* ordered Cd₀.₂₅Hg₀.₂₅Zn₀.₅Te₀.₂₅Se₀.₇₅ in #6: DFT-HSE06 (remark: doubtful: it includes the strain energy of another functional's geometry) enthalpy of mixing ΔH_mix from the Pm end members CdHgZn₂Te₄ and CdHgZn₂Se₄ 22.64 meV/atom